## reaction Al(EtCp)(CH3)2* → Al(CH3)2* + (EtCp)* on Al/Ni-terminated NiAl(110)
r2SCAN+rVV10//rev-vdW-DF2 results
remark: the same calculation in rev-vdW-DF2 missed its lab check; an adsorbate's ring lies on the surface, and has nearly left its metal; no saddle was found on the path
forward barrier on the proposed reaction coordinate, measured from the adsorbed reactant: 0.00 eV

## reaction Al(CH3CH(CH2)CH3)(MeCp)* → Al(CH3CH(CH2)CH3)* + (MeCp)* on Al-terminated D023-ZrAl3(110)
RPBE//rev-vdW-DF2 results
remark: no saddle, as the path falls straight to the products; the top lies below the separated reactants or products
forward barrier on the proposed reaction coordinate, measured from the adsorbed reactant: -0.13 eV

## reaction Al(CH$_3$)$_3$* → Al(CH$_3$)$_2$* + CH$_3$* on Al/Co-terminated CoAl(110) precovered with 3.3 PF$_3$ per nm², simulation cell of 0.91 nm² in the surface plane
optB88-vdW//rev-vdW-DF2 results
remark: the same calculation in rev-vdW-DF2 missed its lab check on clean surfaces' barriers; it may split as it lands; no saddle, as the path falls straight to the products; DFT didn't follow the whole path
forward barrier on the proposed reaction coordinate, measured from the adsorbed reactant: 0.10 eV